Computed values

Within r²SCAN+rVV10, Mo2O11V2 (#166) is found to have a number of electrons in occupied 3d states per V atom of 2.8, an occupied V 3d band centre relative to the VBM of -4.06 eV, a number of electrons in occupied 4d states per Mo atom of 3.4, an occupied Mo 4d band centre relative to the VBM of -3.86 eV, a number of electrons in occupied 2p states per O atom of 4.7 and an occupied O 2p band centre relative to the VBM of -2.43 eV.
Within r2SCAN meta-GGA, Ni3Ti2Zn (#123) is found to have a number of electrons in occupied 3d states per Ti atom of 2.9, a centroid of the occupied Ti 3d PDOS (E_F = 0) of -2.47 eV, a number of electrons in occupied 3d states per Ni atom of 8.8, a centroid of the occupied Ni 3d PDOS (E_F = 0) of -2.46 eV, a number of electrons in occupied 3d states per Zn atom of 10 and a centroid of the occupied Zn 3d PDOS (E_F = 0) of -7.53 eV.
As4CsH3O12 (#1) was studied in r2SCAN meta-GGA, where its number of electrons in occupied 4p states per As atom equals 1.2, its occupied As 4p band centre relative to the VBM equals -5.27 eV, its number of electrons in occupied 2p states per O atom equals 4.9 and its occupied O 2p band centre relative to the VBM equals -2.53 eV.
Ag3As11 (#8) was studied in r²SCAN+rVV10, where its number of electrons in occupied 4d states per Ag atom equals 9.8, its occupied Ag 4d band centre relative to the VBM equals -4.36 eV, its number of electrons in occupied 4s states per As atom equals 1.7, its occupied As 4s band centre relative to the VBM equals -11.11 eV, its number of electrons in occupied 4p states per As atom equals 3.4 and its occupied As 4p band centre relative to the VBM equals -3.72 eV.
Within r²SCAN+rVV10, Ca2GeTe3 (#71) is found to have a number of electrons in occupied 4s states per Ge atom of 1.9, an occupied Ge 4s band centre relative to the VBM of -6.70 eV, a number of electrons in occupied 4p states per Ge atom of 2.0, a number of electrons in occupied 5s states per Te atom of 1.8, an occupied Te 5s band centre relative to the VBM of -10.32 eV and a number of electrons in occupied 5p states per Te atom of 5.0.
K2HgSiS4 (C2) was studied in r²SCAN+rVV10, where its number of electrons in occupied 3p states per K atom equals 6.0, its occupied K 3p band centre relative to the VBM equals -13.16 eV, its number of electrons in occupied 5d states per Hg atom equals 9.9, its occupied Hg 5d band centre relative to the VBM equals -6.50 eV, its number of electrons in occupied 3p states per Si atom equals 2.2 and its number of electrons in occupied 3p states per S atom equals 4.9.
Within r2SCAN meta-GGA, Fe2SiTa (#63) is found to have a number of electrons in occupied 3d states per Fe atom of 6.8, a centroid of the occupied Fe 3d PDOS (E_F = 0) of -2.51 eV, a number of electrons in occupied 5d states per Ta atom of 4.2, a centroid of the occupied Ta 5d PDOS (E_F = 0) of -2.74 eV, a number of electrons in occupied 3p states per Si atom of 3.1 and a centroid of the occupied Si 3p PDOS (E_F = 0) of -4.42 eV.
Within r2SCAN meta-GGA, CaGa2Pd4Zn (#166) is found to have a number of electrons in occupied 4p states per Ga atom of 2.4 and a centroid of the occupied Ga 4p PDOS (E_F = 0) of -3.17 eV.
Within r2SCAN meta-GGA, LaRhSbO (P4/nmm) is found to have a number of electrons in occupied 5d states per La atom of 1.4, a centroid of the occupied La 5d PDOS (E_F = 0) of -4.59 eV, a number of electrons in occupied 4f states per La atom of 0.2, a centroid of the occupied La 4f PDOS (E_F = 0) of -3.63 eV, a number of electrons in occupied 4d states per Rh atom of 8.4 and a centroid of the occupied Rh 4d PDOS (E_F = 0) of -3.07 eV.
Cs6HI2Cl3 (C2/m) was studied in r²SCAN+rVV10, where its number of electrons in occupied 5p states per Cs atom equals 6.0, its occupied Cs 5p band centre relative to the VBM equals -8.16 eV, its number of electrons in occupied 1s states per H atom equals 1.6, its occupied H 1s band centre relative to the VBM equals -0.07 eV, its number of electrons in occupied 5p states per I atom equals 5.7 and its occupied I 5p band centre relative to the VBM equals -1.67 eV.
InRh5V4 (#123) was studied in r2SCAN meta-GGA, where its number of electrons in occupied 3d states per V atom equals 3.7, its centroid of the occupied V 3d PDOS (E_F = 0) equals -2.26 eV, its number of electrons in occupied 4d states per Rh atom equals 8.3, its centroid of the occupied Rh 4d PDOS (E_F = 0) equals -3.20 eV, its number of electrons in occupied 5s states per In atom equals 1.0 and its centroid of the occupied In 5s PDOS (E_F = 0) equals -6.93 eV.
Ba2CuGe3 (Fmmm) was studied in r2SCAN meta-GGA, where its number of electrons in occupied 4p states per Ge atom equals 3.4 and its centroid of the occupied Ge 4p PDOS (E_F = 0) equals -2.43 eV.
Ti4Co2Al5 (P2/m) was studied in r2SCAN meta-GGA, where its number of electrons in occupied 3d states per Ti atom equals 3.0, its centroid of the occupied Ti 3d PDOS (E_F = 0) equals -1.93 eV, its number of electrons in occupied 3d states per Co atom equals 7.9, its centroid of the occupied Co 3d PDOS (E_F = 0) equals -2.34 eV, its number of electrons in occupied 3p states per Al atom equals 2.4 and its centroid of the occupied Al 3p PDOS (E_F = 0) equals -3.07 eV.
Al2CuS4 (#227) was studied in r2SCAN meta-GGA, where its number of electrons in occupied 3d states per Cu atom equals 9.6, its centroid of the occupied Cu 3d PDOS (E_F = 0) equals -2.09 eV, its number of electrons in occupied 3p states per Al atom equals 1.7, its number of electrons in occupied 3p states per S atom equals 4.7 and its centroid of the occupied S 3p PDOS (E_F = 0) equals -2.93 eV.
Ga4GeRh5 (#123) was studied in r2SCAN meta-GGA, where its number of electrons in occupied 4d states per Rh atom equals 8.4, its centroid of the occupied Rh 4d PDOS (E_F = 0) equals -3.16 eV, its number of electrons in occupied 4s states per Ga atom equals 1.0, its centroid of the occupied Ga 4s PDOS (E_F = 0) equals -8.19 eV, its number of electrons in occupied 4p states per Ga atom equals 2.0 and its centroid of the occupied Ga 4p PDOS (E_F = 0) equals -4.88 eV.
Within r²SCAN+rVV10, EuHIS (#186) is found to have a number of electrons in occupied 5d states per Eu atom of 1.2, a number of electrons in occupied 4f states per Eu atom of 7.0, an occupied Eu 4f band centre relative to the VBM of -0.11 eV, a number of electrons in occupied 1s states per H atom of 0.5, an occupied H 1s band centre relative to the VBM of -7.11 eV and a number of electrons in occupied 3p states per S atom of 4.6.